## Ag3AuSb4Te4 [P1], P1 order
DFT-HSE06 results
electronic density of states near the Fermi level (within about 0.4 eV): 0.231 states/eV per atom

## hexagonal ZrMgTe2 [No. 194], pressure: 0.5 GPa
DFT-HSE06 results
remark: doubtful
conduction-band effective mass: 0.14 m0

## Mn3Ge [Pm-3m], +1.5% shear strain between [001] and [110]
mBEEF results
electronic density of states near the Fermi level (within about 0.2 eV): 0.856 states/eV per atom
mean Fermi speed: 1.568 10⁵ m/s
spin polarization ratio near the Fermi energy: -77.69 %
highest spin magnetic moment among all atomic sites: 2.381 μ_B
expt.: unstrained Mn3Ge (D0_19, P63/mmc): ordered moment = 2.4 μB (for Mn, 77 K, composition Mn3.4Ge)

## monoclinic AuAgK2Rb2Sb2 [No. 6]
PET-MAD-S 1.6 (machine-learned potential) results
bulk modulus: 18 GPa

## trigonal Sn2Ni2Au7Sb [No. 164]
DFT-PBEsol results
formation enthalpy: 0.02 eV atom⁻¹

## monoclinic SnTiS2Se2 [No. 12]
DFT-r2SCAN results
remark: doubtful: it includes the strain energy of another functional's geometry
formation enthalpy: -0.86 eV atom⁻¹

## Y3Au2Ag3 [P-62m], +3% uniaxial strain along [11-20]
SevenNet-l3i5 (machine-learned potential) results
mean atomic volume: 23.4 Å3/atom

## monoclinic Nb2Ru2C3 [No. 12], constrained to the Cr2Nb2C3 lattice
LDA (VWN) results
electronic density of states near the Fermi level (within about 0.2 eV): 0.498 states/eV per atom

## orthorhombic Pt2CrW [No. 65]
PBEsol+DMFT results
remark: not the ground state
max. long-lived d moment (PM state): 2.776 μ_B
maximum equal-time d-shell moment: 3.245 μ_B

## FeCo2Sn [P4/mmm], -0.8% biaxial strain in the (001) plane
DFT (LDA) results
electronic density of states near the Fermi level (within about 0.2 eV): 1.057 states/eV per atom
mean Fermi speed: 2.195 10⁵ m/s
spin polarization ratio near the Fermi energy: -63.07 %
highest spin magnetic moment among all atomic sites: 2.783 μ_B

## monoclinic Cd2UP2O10 [No. 12]
DFT-PBEsol results
bulk modulus: 73 GPa

## trigonal NiPd2 [No. 164]
r2SCAN+SOC results
magnetic moment: 0.55 μB/atom